Q: What does HSE06 give for a (010)-oriented surface of Hg$_2$Zn$_3$S$_4$Se [Cm, No. 8] (5.9 Å film)?
A: The calculated VBM–CBM gap is 2.52 eV.

Task: estimate the SOGGA result for a (100) film of Ta2Al3 (about 9 Å thick, with Ru for the outermost Al).
Answer: calculated VBM–CBM gap 0.00 eV

Q: What does HSEsol+SOC give for Sr$_2$Au$_2$Bi [P4/mbm, No. 127]?
A: The calculated VBM–CBM gap is 0.00 eV.

Task: estimate the MS0 result for Ta$_2$Ni$_5$ [Ibam, No. 72].
Answer: calculated VBM–CBM gap 0.00 eV

Q: What does rMS-RPBEl give for the (110) surface of MgYPdAu [F-43m] (7.2 Å film)?
A: The calculated VBM–CBM gap is 0.00 eV.

Task: estimate the HISS result for the (110) surface of Mg3BN3 [P4/mmm] (10.9 Å film).
Answer: calculated VBM–CBM gap 2.01 eV

Task: estimate the HSE06 result for Y2ScAg3S6 [P31m].
Answer: calculated VBM–CBM gap 2.99 eV

Q: What does HSE12s give for a (11$\bar{2}$0)-oriented surface of Ti$_2$AgAl$_3$ [P3m1, No. 156] (8.7 Å film)?
A: The calculated VBM–CBM gap is 0.00 eV.

Q: What does HISS give for a (10$\bar{1}$1)-oriented surface of IrCo [P$\bar{3}$m1, No. 164] (6.6 Å film)?
A: The calculated VBM–CBM gap is 0.00 eV.

Q: What does HSE06 give for a (001)-oriented surface of MnGaGe [I4/mmm, No. 139] (5.7 Å film)?
A: The calculated VBM–CBM gap is 0.00 eV.

Task: estimate the HSE06 result for a (010)-oriented surface of K$_2$BeO$_2$ [P2$_1$/c, No. 14] (11.5 Å film).
Answer: calculated VBM–CBM gap 3.02 eV

Q: What does HSE06 give for ScHf$_2$N$_3$ [P$\bar{3}$m1, No. 164]?
A: The calculated VBM–CBM gap is 0.00 eV.